First-principles data

BaSr$_{3}$Cu$_{2}$O$_{4}$Se$_{2}$ [I4mm] was studied in HSE06, where its D(E) averaged from about 0.4 eV below to about 0.4 eV above E$_{F}$ equals 0.172 states/eV per atom and its ΔE$_{mix}$ vs. P4/mmm Ba$_{2}$CuO$_{2}$Se and P4/mmm Sr$_{2}$CuO$_{2}$Se equals 5.371 meV/atom.
Within HISS, Be$_{4}$SO$_{3}$ [Amm2] (+2% biaxial strain in the (001) plane, other dimensions held) is found to have a calculated band gap of 4.94 eV.
BaPtBiO$_{6}$ [P312] was studied in TM, where its D(E) averaged from about 0.2 eV below to about 0.2 eV above E$_{F}$ equals 0.872 states/eV per atom.
Within HSE06, ZrIr$_{2}$As$_{2}$ [I4/mmm] is found to have a ΔH$_{f}$ of -0.39 eV per atom.
TiRhP [F-43m] was studied in LDA, where its frequency of the lowest Γ-point optical mode (negative values denote imaginary frequencies) equals 288.0 cm^-1.
Ta3RuN4 [P-3m1] was studied in PBEsol, where its D(E) averaged from about 0.2 eV below to about 0.2 eV above E$_{F}$ equals 0.519 states/eV per atom, its VRH shear modulus G equals 184.6 GPa, its E$_{VRH}$ equals 470.4 GPa, its c$_{11}$ equals 545.0 GPa, its c$_{12}$ equals 247.4 GPa and its c$_{13}$ equals 196.5 GPa.
NbZr$_{3}$N$_{4}$ [Pmmm] was studied in SOGGA11, where its D(E) averaged from about 0.2 eV below to about 0.2 eV above E$_{F}$ equals 0.353 states/eV per atom.
Within r2SCANh+SOC, Mg$_{5}$Se$_{4}$Te [R3m] is found to have a calculated smallest valence-to-conduction band gap at the same k-point of 2.385 eV.
Within DD-RSH-CAM, HgCd$_{3}$Te$_{4}$ [Amm2] is found to have a calculated band gap of 1.14 eV. Measurements on Cd0.75Hg0.25Te (alloy, F-43m) find an optical gap of 1.15 eV (film, electrodeposited as x = 0.72, annealed at 300 C with Hg loss, optical absorption).
In$_{3}$GaSeS$_{3}$ [Pm] (-3% biaxial strain in the (001) plane) was studied in r²SCAN, where its mean atomic volume equals 23.5 Å^3/atom.
SrMg$_{2}$Y [Fm$\bar{3}$m] was studied in HSE06 (remark: without LO-TO splitting), where its top zone-centre optical mode equals 194 cm^-1.
Ca3YLu2Ir6 [Cmmm] was studied in LDA, where its D(E) averaged from about 0.4 eV below to about 0.4 eV above E$_{F}$ equals 0.429 states/eV per atom.